First-principles data

an unsupported (011) nanosheet comprising 8 cationic layers of orthorhombic Pca21-Hf0.5Zr0.5O2 (polar axis c, Hf and Zr in alternate planes, at +1.5% biaxial strain, bare) was studied in HSE06 on r2SCAN+rVV10 geometries (remark: not checked against measurements), where its bulk energy change from the unstrained monoclinic (P21/c) phase to the parent crystal at the slab's strain equals 83.2 meV per cation.